Task: estimate the DFT-PBE result for the thulium iron antimonide Tm4Fe3Sb8 (space group I222, orthorhombic).
Answer: a 6.144 angstrom, b 6.160 angstrom and c 18.53 angstrom